formula; symmetry; system; functional; remark; result
rhombohedral Ta4C2N; R-3m, No. 166; -; r2SCAN; -; mean atomic volume 12.2 A^3/atom
GeNbTe6; Pm; -; r2SCAN+rVV10; with most of the surface rearranged; Wulff area fraction of the main facet family 25 %
rhombohedral CdAlSbTe; R3m, No. 160; -; HSE06; -; "calculated min. direct gap 1.66 eV; calculated SOC-corrected band gap 1.40 eV"
(001)-oriented monoclinic La5Te7 surface; C2/m, No. 12; -; r2SCAN; -; r2SCAN E_ads(H2O, molecular) -1.02 eV
orthorhombic CaAgAsO4; Cmcm, No. 63; V_O^{0} center, O-rich; r2SCAN; -; formation energy 2.43 eV
orthorhombic Hg2CdSeS2; Cmc21, No. 36; V_Se^{0} center, Se-rich; r2SCAN+rVV10; -; formation energy 1.99 eV
HfZr3; P6/mmm; (21-30) surface; r2SCAN; -; surface energy γ 2.05 J/m²
monoclinic Mn13Ge2; C2/m, No. 12; -; r2SCAN; the magnetic order is undecided; "highest magnetic moment on any atom 3.72 Bohr magnetons; saturation magnetization 0.00 T; Fermi-level spin polarization magnitude 0.00 %; E(lowest non-FM order) − E(FM) -170 meV per magnetic atom"